Computed values

1. Mg₃Ni₂IrIn₃ (space group P6̄2m): r²SCAN states at the Fermi level 0.42 per eV per atom